Calculated properties

Formula  Symmetry  Functional  Remark  top zone-centre optical mode [cm-1]
trigonal Ir2Co3Ag  P3m1, #156  SevenNet-0 (machine-learned potential)  without LO-TO splitting  294
monoclinic NbPt2Pd6  C2/m, #12  PBEsol  without LO-TO splitting  209
orthorhombic KNaPdS2  Cmc2_1, #36  PBEsol  without LO-TO splitting  333
rhombohedral CsAcTe2  R-3m, #166  PBEsol  without LO-TO splitting  117
rhombohedral Sn3Se4  R-3m, #166  rVV10  without LO-TO splitting  178
WTi2VC4  C2/m  PBEsol  without LO-TO splitting  755
tetragonal LaRu2SiAs  I4mm, #107  PET-OMAD-S (machine-learned potential)  without LO-TO splitting  373
orthorhombic NbVMo2B4  Amm2, #38  MACE-MPA-0 (machine-learned potential)  without LO-TO splitting  729